First-principles data

Y2BiIrO8 in Cmmm / r2SCAN / electron mass parallel to the a-axis: 5.0 mₑ / b-axis electron effective mass: 7.1 mₑ / electron effective mass along [001]: 11 mₑ